First-principles data

Q: What does r2SCAN meta-GGA give for Cu2MnHfS4 in I-42m (at 300 K)?
A: The κ_lat (a axis) is 3.3 W/m-K, the LTC along the b-axis is 3.3 W/m-K and the lattice thermal conductivity along [001] is 2.9 W/m-K.